compound & method & remark & log10 of the forward rate constant in s⁻¹ (200 °C) & log10 of the forward rate constant in s⁻¹ (300 °C) & log10 of the forward rate constant in s⁻¹ (400 °C) & log10 of the backward rate constant in s⁻¹ (300 °C, per site at unit coverages) \\
\hline
RuH(PF3)2(ads) → RuH(PF3)(ads) + PF3(ads) on Ru(0001) & harmonic transition-state theory on optB88-vdW//rev-vdW-DF2 & the same calculation in rev-vdW-DF2 missed its lab check on barriers; a bond is so stretched that an adsorbate may be little more than its pieces; a ligand is bound by another atom than usual & 12.9 & 12.9 & 12.9 & 9.4 \\